Simulation summary

DFT (r2SCAN) predicts that CoTiRhSe₄ in Cm, #8 has a largest spin moment on one atom of 1.747 μB.
DFT (r2SCAN) predicts that K2CdSnI6 in R3 (-2% biaxial strain in the (0001) plane) has a mean electron effective mass of 0.36 electron masses.
PET-OMat-S+D3(BJ) (machine-learned potential) gives Mg2HgCdSe4 in P3 a shear modulus (Hill average) of 14.43 GPa, a Young's modulus (Hill average) of 39.41 GPa, a highest zone-centre vibration of the computed cell of 306.7 cm⁻¹, an energy relative to the P3m1 order of 0.572 meV/atom, a Poisson's ratio (Hill average) of 0.366 and a longitudinal speed of sound in a polycrystal of 3.647 km/s.
hybrid DFT (HSE06) predicts that lutetium in P6₃/mmc, #194 (+0.75% uniaxial strain along [11-20]) has a calculated band gap of 0.00 eV. In experiments on unstrained Lu (P63/mmc), the band gap is 0 eV (a metal, no gap).
hybrid DFT (HSE06) predicts that Ca₂IrO₄ in I4/mmm, #139 (remark: doubtful: the cell isn't fully relaxed) has a formation energy of -1.92 eV per atom.
HSE06+D3 gives Zr₂TiSn₂Se₁₀ in P3m1, #156 (-1.6% uniaxial strain along [1-100]) a mean transverse strain of 0.329 %.
MACE-MPA-0 (machine-learned potential) gives Ti₁₀Mn₈FeNi in I4/mmm, #139 a bulk modulus of 165 GPa.
DFT (r2SCAN) predicts that TaTiNb16 in C2/m has a lattice constant a of 10.44 Å, a lattice constant b of 9.901 Å, a lattice constant c of 6.595 Å, a density of 8.817 g/cm³, a mean distance to the nearest neighbour of 2.843 Å and a β of the conventional cell of 108.6 °.
DFT-LDA gives Ni₂CuGa in P4/mmm, #123 (on the lattice of Ni2CuSn) a net magnetic moment of 0.00 μB per atom.
HSE06+D3(BJ) predicts that wurtzite mercuric sulfide has a calculated smallest direct gap of 0.532 eV and an energy relative to the P3221 structure of 7.64 meV/atom. As measured, HgS (P3121) has a band gap of 2.1 eV (red form).
DFT (PBEsol) gives LuPt2Al in Fm-3m (remark: without LO-TO splitting) a highest zone-center phonon frequency of 214 cm⁻¹.
PBEsol+DMFT predicts that Ag2MoTe4 in I-42m has a calculated band gap of 0.21 eV.